Calculated properties

Task: estimate the r²SCAN result for NbNiPt (space group Ama2) (no spin).
Answer: modulus of elasticity in shear 72 GPa and E 195 GPa

Task: estimate the GGA-PBE result for Pt2P (space group I4/mmm, tetragonal).
Answer: modulus of elasticity in shear 53 GPa and E 145 GPa

Q: What does r²SCAN give for AlCo2B (space group Fm-3m, cubic)?
A: The modulus of elasticity in shear is 80 GPa and the E is 217 GPa.

Q: What does r2SCAN+rVV10 give for Pb5Hg7Pd2Rh4 (space group Cm, monoclinic)?
A: The modulus of elasticity in shear is 31 GPa and the E is 83 GPa.

Q: What does r²SCAN give for NbPtAl (space group Pnma)?
A: The modulus of elasticity in shear is 88.1 GPa and the E is 230 GPa.

Task: estimate the r²SCAN result for VRuP (space group Pnma) (no spin).
Answer: modulus of elasticity in shear 101 GPa and E 269 GPa

Q: What does r²SCAN give for antifluorite Na2S?
A: The modulus of elasticity in shear is 20 GPa and the E is 49 GPa.

Task: estimate the r²SCAN result for Li6BeSiH4 (space group I4/mmm).
Answer: modulus of elasticity in shear 39 GPa and E 86 GPa

Q: What does r2SCAN+rVV10 give for NaAgPb2F6 (space group R3)?
A: The modulus of elasticity in shear is 11 GPa and the E is 31 GPa.

Q: What does r²SCAN give for W2UB6 (space group R-3m, rhombohedral)?
A: The modulus of elasticity in shear is 249 GPa and the E is 578 GPa.

Task: estimate the GGA-PBE result for LuSF (space group P4/nmm, tetragonal).
Answer: modulus of elasticity in shear 56 GPa and E 143 GPa

Task: estimate the r2SCAN+rVV10 result for SrSiO3 (space group Pbcm, orthorhombic).
Answer: modulus of elasticity in shear 30.9 GPa and E 82.9 GPa

Q: What does r²SCAN give for NiAmBN (space group P4/nmm, tetragonal)?
A: The modulus of elasticity in shear is 86 GPa and the E is 217 GPa.

Task: estimate the GGA-PBE result for L12 Rh3Ta (space group Pm-3m, cubic).
Answer: modulus of elasticity in shear 154.5 GPa and E 388 GPa

Q: What does r²SCAN give for CsTaB2O6 (space group R-3m, rhombohedral)?
A: The modulus of elasticity in shear is 41 GPa and the E is 102 GPa.

Q: What does GGA-PBE give for rock salt BeO?
A: The modulus of elasticity in shear is 145 GPa and the E is 362 GPa.
In experiments on BeO (P63mc), the Young's modulus is 310 GPa (ceramic, 98% BeO). In experiments on BeO (bromellite, P63mc), the shear modulus is 161.8 GPa (ultrasonic).

Task: estimate the r²SCAN result for BAs (space group R3m, rhombohedral).
Answer: modulus of elasticity in shear 139 GPa and E 313 GPa
In experiments on BAs (cubic, F-43m), the Young's modulus is 388 GPa (single crystal). In experiments on BAs (zincblende, F-43m), the shear modulus is 128 GPa (single crystal, averaged).

Task: estimate the r²SCAN result for baddeleyite-type NbON (space group P21/c, monoclinic).
Answer: modulus of elasticity in shear 124 GPa and E 321 GPa

Q: What does GGA-PBE give for NaPF6 (space group Fm-3m, cubic)?
A: The modulus of elasticity in shear is 9 GPa and the E is 24 GPa.

Q: What does r²SCAN give for 1T-MnLi2O2?
A: The modulus of elasticity in shear is 59 GPa and the E is 151 GPa.

Q: What does r2SCAN+rVV10 give for TlSe-type InTlS2?
A: The modulus of elasticity in shear is 16 GPa and the E is 43 GPa.

Q: What does r²SCAN give for YGe2 (space group Cmcm, orthorhombic)?
A: The modulus of elasticity in shear is 49 GPa and the E is 121 GPa.

Q: What does r²SCAN give for Ni2CoGe3 (space group P63/mmc, hexagonal)?
A: The modulus of elasticity in shear is 56 GPa and the E is 151 GPa.

Task: estimate the GGA-PBE result for Zr2WRe3 (space group P63/mmc).
Answer: modulus of elasticity in shear 64.2 GPa and E 177 GPa

Task: estimate the r²SCAN result for EuRu2 (space group Fd-3m).
Answer: modulus of elasticity in shear 35 GPa and E 96 GPa

Q: What does r²SCAN give for Be2BO3F (space group R-3c, rhombohedral)?
A: The modulus of elasticity in shear is 57 GPa and the E is 149 GPa.

Task: estimate the GGA-PBE result for ReB2-type MnB2 (space group P63/mmc) (no spin).
Answer: modulus of elasticity in shear 235 GPa and E 553 GPa

Q: What does r²SCAN give for EuB6 (space group Pm-3m, cubic)?
A: The modulus of elasticity in shear is 116.2 GPa and the E is 280 GPa.

Task: estimate the r²SCAN result for PtEuH3 (space group Pm-3m, cubic).
Answer: modulus of elasticity in shear 41 GPa and E 109 GPa

Q: What does r2SCAN+rVV10 give for Cd3As2 (space group Pn-3m, cubic)?
A: The modulus of elasticity in shear is 18 GPa and the E is 48 GPa.
When Cd3As2 (I41/acd) is measured, the Young's modulus is 49 GPa (polycrystal, ultrasonic wave velocities).

Task: estimate the GGA-PBE result for Ru2B3 (space group P63/mmc).
Answer: modulus of elasticity in shear 179 GPa and E 448 GPa

Task: estimate the GGA-PBE result for Na2O2 (space group Immm).
Answer: modulus of elasticity in shear 24 GPa and E 61 GPa